Calculated properties

amorphous SiO2 with 4.1 OH/nm², reaction O-[C4H12NSi]* + HfCp(NMe2)3 → O-Hf(C5H5)(NMe2)2* + [C4H12NSi]NMe2 (HfCp(NMe2)3 = (cyclopentadienyl)tris(dimethylamido)hafnium) at a full inhibitor layer of bis(dimethylamino)dimethylsilane (bound by SiMe2(NMe2)2 + H* → SiC4H12N* + C2H7N; 2.1 per nm²), less one molecule per cell,, 1.45 nm² cell
functional: optB88-vdW//r²SCAN+rVV10
remark: not checked against measurements; one patch of a glass that a learned potential made; the reference layer relaxed to a lower form; the slab has a lower form
ΔE_TS (vs. separated reactants): 1.00 eV
surface reaction barrier starting from the adsorbed state: 2.17 eV
reaction energy with the products still adsorbed, referenced to the separated reactants: -0.54 eV
ΔE_rxn (separated reactants → separated products): -0.52 eV

amorphous Si3N4 with 4.3 NH2 and 4.3 NH per nm², reaction Ru(dmbd)(CO)3 → RuC9H10O3(NH2)* (in which the surface's Si-N bond parts, with what it took from the surface in brackets; Ru(dmbd)(CO)3 = tricarbonyl(2,3-dimethylbutadiene)ruthenium) at a full inhibitor layer of acetic acid (bound by AcOH + NH2* → C2H3O2* + NH3; 4.3 per nm²), 1.16 nm² cell
functional: ωB97M-V//r²SCAN+rVV10
remark: not checked against measurements; its edge-sharing tetrahedra may be unusually reactive; one patch of a glass that a learned potential made; the slab has a lower form
ΔE_TS (vs. separated reactants): 0.97 eV
surface reaction barrier starting from the adsorbed state: 1.76 eV
ΔE‡ shift of the TS level by the inhibitor (inhibited − uninhibited, best site on each): -0.10 eV
reaction energy with the products still adsorbed, referenced to the separated reactants: -0.52 eV

amorphous Al2O3 with 7.2 OH/nm², reaction butanal → C4H7O* + H* (as an enolate), 1.11 nm² cell
functional: ωB97M-V//r²SCAN+rVV10
remark: r2SCAN+rVV10 missed its lab check on barriers; one patch of a glass that a learned potential made; the slab has a lower form
ΔE_TS (vs. separated reactants): -0.05 eV

amorphous InGaZnO4 with 6.9 OH/nm², reaction O-H* + HfCl4 → O-HfCl3* + HCl at a full inhibitor layer of butanethiol (bound by BuSH + OH* → C4H9S* + H2O; 5.2 per nm²), 1.16 nm² cell
functional: rev-vdW-DF2//r²SCAN+rVV10
remark: not checked against measurements; a higher saddle may lie on the way; from a constrained structure, not a true saddle; one patch of a glass that a learned potential made; the slab has a lower form; the true top may be higher
ΔE_TS (vs. separated reactants): 0.84 eV
surface reaction barrier starting from the adsorbed state: 1.03 eV
ΔE‡ shift of the TS level by the inhibitor (inhibited − uninhibited, best site on each): 2.28 eV

clean tungsten (110) surface, reaction Hf(NMe2)4 → C8H23HfN4* + H* (by C-H scission; Hf(NMe2)4 = tetrakis(dimethylamido)hafnium) at a full inhibitor layer of 1,2-ethanedithiol (bound by ethanedithiol → C2H4* + 2 S* + H2; 2.0 per nm²), 1.48 nm² cell
functional: r²SCAN+rVV10
remark: not checked against measurements; the inhibitors move aside, over an unknown barrier
ΔE_TS (vs. separated reactants): -0.70 eV
surface reaction barrier starting from the adsorbed state: 0.39 eV
ΔE‡ shift of the TS level by the inhibitor (inhibited − uninhibited, best site on each): 2.92 eV
reaction energy with the products still adsorbed, referenced to the separated reactants: -1.31 eV

Cu2O(100) with 5.6 bridging OH/nm² (model of native copper oxide), reaction Ru(tmm)(CO)3 → Ru(tmm)(CO)2* + CO (Ru(tmm)(CO)3 = tricarbonyl(trimethylenemethane)ruthenium) at a full inhibitor layer of ethanol (bound by EtOH + OH* → C2H5O* + H2O; 5.6 per nm²), less one molecule per cell,, 1.43 nm² cell
functional: HSE06-D3(BJ)//r²SCAN+rVV10
remark: not checked against measurements
ΔE_TS (vs. separated reactants): 2.66 eV
surface reaction barrier starting from the adsorbed state: 3.34 eV
ΔE‡ shift of the TS level by the inhibitor (inhibited − uninhibited, best site on each): 1.63 eV
reaction energy with the products still adsorbed, referenced to the separated reactants: 1.20 eV
ΔE_rxn (separated reactants → separated products): 2.25 eV

bare TiN(100), reaction Ru(EtCp)2 → C14H17Ru* + H* (by C-H scission, on the surface's metal atoms; Ru(EtCp)2 = bis(ethylcyclopentadienyl)ruthenium) at a full inhibitor layer of butyltrihydroxysilane (bound by Si(nBu)(OH)3 → SiC4H11O3* + ½ H2; 5.6 per nm²), 1.78 nm² cell
functional: optB88-vdW//r²SCAN+rVV10
remark: not checked against measurements; a surface atom is drawn up, over an unknown barrier; from a constrained structure, not a true saddle
ΔE_TS (vs. separated reactants): 8.27 eV
ΔE‡ shift of the TS level by the inhibitor (inhibited − uninhibited, best site on each): 8.06 eV

OH-containing amorphous SiO2 (OH/Si molar ratio 1/6, cell composition Si36O75H6), reaction Si-OH + H2 → Si-H + H2O of one molecule with one Si-OH bond, at one 1.62 Å bond picked as typical, with the attacked Si bonded to 4 O, and the leaving O to 1 H and 1 Si at an angle of 116° to the bond
functional: rev-vdW-DF2 on r²SCAN+rVV10 geometries
remark: barely checked against measurements; the glass is a bond-switching model; probably about 0.2 eV too low, to judge by coupled cluster on molecules
transition-state energy relative to the gas-phase molecule and pristine glass: 2.11 eV
activation barrier ΔE‡ referenced to the molecule's most stable precursor state at the bond: 2.00 eV